Calculated properties

| Formula | Symmetry | Theory | Result |
|---|---|---|---|
| Rb$_2$Zn$_5$Sb$_4$ | Cmcm, No. 63 | r2SCAN+rVV10 | interband imaginary permittivity ε″ at 3 eV 21; interband imaginary permittivity ε″ at 5 eV 7.2 |
| Ca$_5$Ga$_2$Sn$_5$ | C2/m, No. 12 | r2SCAN meta-GGA | interband imaginary permittivity ε″ at 3 eV 13; interband imaginary permittivity ε″ at 5 eV 5.5 |
| CaPt$_4$B | P6/mmm, No. 191 | r2SCAN meta-GGA | interband imaginary permittivity ε″ at 3 eV 13; interband imaginary permittivity ε″ at 5 eV 4.6 |
| Ti₂AgN | Cmcm, No. 63 | r2SCAN meta-GGA | interband imaginary permittivity ε″ at 3 eV 11; interband imaginary permittivity ε″ at 5 eV 8.1 |
| Ca$_3$AlO | Pm-3m, No. 221 | r2SCAN meta-GGA | interband imaginary permittivity ε″ at 3 eV 11; interband imaginary permittivity ε″ at 5 eV 3.1 |
| bcc Sb | - | r2SCAN+rVV10 | interband imaginary permittivity ε″ at 0.5 eV 13; interband imaginary permittivity ε″ at 0.75 eV 16; interband imaginary permittivity ε″ at 1 eV 19; interband imaginary permittivity ε″ at 1.25 eV 25; interband imaginary permittivity ε″ at 1.5 eV 38; interband imaginary permittivity ε″ at 2 eV 26 |
| Ca$_2$Ir$_5$InB$_2$ | P4/mbm, No. 127 | r2SCAN meta-GGA | interband imaginary permittivity ε″ at 0.5 eV 40; interband imaginary permittivity ε″ at 0.75 eV 19; interband imaginary permittivity ε″ at 1 eV 21; interband imaginary permittivity ε″ at 1.25 eV 17; interband imaginary permittivity ε″ at 1.5 eV 13; interband imaginary permittivity ε″ at 2 eV 17 |
| PdInGa5 | P4/mmm | r2SCAN meta-GGA | interband imaginary permittivity ε″ at 3 eV 7.0; interband imaginary permittivity ε″ at 5 eV 3.2 |
| L12 FeNi3 | Pm-3m | r2SCAN meta-GGA | interband imaginary permittivity ε″ at 0.5 eV 15; interband imaginary permittivity ε″ at 0.75 eV 22; interband imaginary permittivity ε″ at 1 eV 16; interband imaginary permittivity ε″ at 1.25 eV 28; interband imaginary permittivity ε″ at 1.5 eV 40; interband imaginary permittivity ε″ at 2 eV 31 |
| Hf4TiC5 | I4/m | r2SCAN meta-GGA | interband imaginary permittivity ε″ at 0.5 eV 27; interband imaginary permittivity ε″ at 0.75 eV 32; interband imaginary permittivity ε″ at 1 eV 26; interband imaginary permittivity ε″ at 1.25 eV 20; interband imaginary permittivity ε″ at 1.5 eV 17; interband imaginary permittivity ε″ at 2 eV 15 |
| Zr$_4$RuIr$_3$ | I4/mmm, No. 139 | r2SCAN meta-GGA | interband imaginary permittivity ε″ at 0.5 eV 136; interband imaginary permittivity ε″ at 0.75 eV 54; interband imaginary permittivity ε″ at 1 eV 32; interband imaginary permittivity ε″ at 1.25 eV 24; interband imaginary permittivity ε″ at 1.5 eV 21; interband imaginary permittivity ε″ at 2 eV 18 |
| ZrTaZn$_6$ | P4/mmm, No. 123 | r2SCAN meta-GGA | interband imaginary permittivity ε″ at 0.5 eV 35; interband imaginary permittivity ε″ at 0.75 eV 22; interband imaginary permittivity ε″ at 1 eV 22; interband imaginary permittivity ε″ at 1.25 eV 23; interband imaginary permittivity ε″ at 1.5 eV 19; interband imaginary permittivity ε″ at 2 eV 11 |
| Ba$_2$LaSe$_3$ | P-3m1, No. 164 | r2SCAN+rVV10 | interband imaginary permittivity ε″ at 0.5 eV 20; interband imaginary permittivity ε″ at 0.75 eV 9.2; interband imaginary permittivity ε″ at 1 eV 2.5; interband imaginary permittivity ε″ at 1.25 eV 1.1; interband imaginary permittivity ε″ at 1.5 eV 1.7; interband imaginary permittivity ε″ at 2 eV 1.2 |
| YAgP$_2$ | P4/nmm, No. 129 | r2SCAN meta-GGA | interband imaginary permittivity ε″ at 3 eV 11; interband imaginary permittivity ε″ at 5 eV 8.6 |
| MgIn$_4$SnS$_8$ | R3m, No. 160 | r2SCAN meta-GGA | interband imaginary permittivity ε″ at 0.5 eV 0.82; interband imaginary permittivity ε″ at 0.75 eV 0.59; interband imaginary permittivity ε″ at 1 eV 0.68; interband imaginary permittivity ε″ at 1.25 eV 1.3; interband imaginary permittivity ε″ at 1.5 eV 1.4; interband imaginary permittivity ε″ at 2 eV 0.91 |
| LuNi$_2$Si$_2$ | I4/mmm, No. 139 | r2SCAN meta-GGA | interband imaginary permittivity ε″ at 3 eV 10; interband imaginary permittivity ε″ at 5 eV 7.7 |
| HfMoN | P4/nmm, No. 129 | r2SCAN meta-GGA | interband imaginary permittivity ε″ at 0.5 eV 22; interband imaginary permittivity ε″ at 0.75 eV 15; interband imaginary permittivity ε″ at 1 eV 9.2; interband imaginary permittivity ε″ at 1.25 eV 15; interband imaginary permittivity ε″ at 1.5 eV 17; interband imaginary permittivity ε″ at 2 eV 13 |
| cubic PdSe$_2$ | - | r2SCAN meta-GGA | interband imaginary permittivity ε″ at 0.5 eV 87; interband imaginary permittivity ε″ at 0.75 eV 42; interband imaginary permittivity ε″ at 1 eV 21; interband imaginary permittivity ε″ at 1.25 eV 13; interband imaginary permittivity ε″ at 1.5 eV 9.1; interband imaginary permittivity ε″ at 2 eV 11 |
| Y6Ge2TeSe3 | C2/m | r2SCAN+rVV10 | interband imaginary permittivity ε″ at 3 eV 7.4; interband imaginary permittivity ε″ at 5 eV 7.9 |
| CaCuAl | Pbcm, No. 57 | r2SCAN meta-GGA | interband imaginary permittivity ε″ at 3 eV 6.5; interband imaginary permittivity ε″ at 5 eV 5.2 |
| Pt4Au5 | I4/mmm | r2SCAN meta-GGA | interband imaginary permittivity ε″ at 3 eV 10; interband imaginary permittivity ε″ at 5 eV 5.4 |
| Ba$_2$PdSb$_2$ | C2/m, No. 12 | r2SCAN+rVV10 | interband imaginary permittivity ε″ at 0.5 eV 14; interband imaginary permittivity ε″ at 0.75 eV 12; interband imaginary permittivity ε″ at 1 eV 10; interband imaginary permittivity ε″ at 1.25 eV 4.7; interband imaginary permittivity ε″ at 1.5 eV 11; interband imaginary permittivity ε″ at 2 eV 11 |
| TiRh$_5$Si | P4/mmm, No. 123 | r2SCAN meta-GGA | interband imaginary permittivity ε″ at 0.5 eV 77; interband imaginary permittivity ε″ at 0.75 eV 50; interband imaginary permittivity ε″ at 1 eV 40; interband imaginary permittivity ε″ at 1.25 eV 38; interband imaginary permittivity ε″ at 1.5 eV 29; interband imaginary permittivity ε″ at 2 eV 24 |
| Ba2RhCu2 | R-3m | r2SCAN+rVV10 | interband imaginary permittivity ε″ at 3 eV 6.9; interband imaginary permittivity ε″ at 5 eV 3.6 |
| ScAsSe | I4/mmm | r2SCAN meta-GGA | interband imaginary permittivity ε″ at 0.5 eV 10; interband imaginary permittivity ε″ at 0.75 eV 4.8; interband imaginary permittivity ε″ at 1 eV 6.4; interband imaginary permittivity ε″ at 1.25 eV 13; interband imaginary permittivity ε″ at 1.5 eV 11; interband imaginary permittivity ε″ at 2 eV 11 |
| Fe$_3$RhO | Pm-3m, No. 221 | r2SCAN meta-GGA | interband imaginary permittivity ε″ at 3 eV 13; interband imaginary permittivity ε″ at 5 eV 6.5 |
| MgGa$_8$ | I4/mmm, No. 139 | r2SCAN meta-GGA | interband imaginary permittivity ε″ at 3 eV 5.4; interband imaginary permittivity ε″ at 5 eV 1.1 |
| CaLaPdAg | F-43m, No. 216 | r2SCAN meta-GGA | interband imaginary permittivity ε″ at 3 eV 8.5; interband imaginary permittivity ε″ at 5 eV 7.5 |
| Ba$_2$MgRuO$_6$ | Fm-3m, No. 225 | r2SCAN meta-GGA | interband imaginary permittivity ε″ at 0.5 eV 1.6; interband imaginary permittivity ε″ at 0.75 eV 0.22; interband imaginary permittivity ε″ at 1 eV 0.23; interband imaginary permittivity ε″ at 1.25 eV 0.83; interband imaginary permittivity ε″ at 1.5 eV 1.1; interband imaginary permittivity ε″ at 2 eV 8.2 |
| Ca12Zn6Sn | Im-3 | r2SCAN meta-GGA | interband imaginary permittivity ε″ at 3 eV 5.1; interband imaginary permittivity ε″ at 5 eV 3.2 |
| La$_2$Ir$_4$InSb$_3$ | P-4m2, No. 115 | r2SCAN meta-GGA | interband imaginary permittivity ε″ at 0.5 eV 33; interband imaginary permittivity ε″ at 0.75 eV 29; interband imaginary permittivity ε″ at 1 eV 22; interband imaginary permittivity ε″ at 1.25 eV 20; interband imaginary permittivity ε″ at 1.5 eV 17; interband imaginary permittivity ε″ at 2 eV 14 |
| Y$_3$TiPt$_{12}$ | P4/mmm, No. 123 | r2SCAN meta-GGA | interband imaginary permittivity ε″ at 3 eV 22; interband imaginary permittivity ε″ at 5 eV 10 |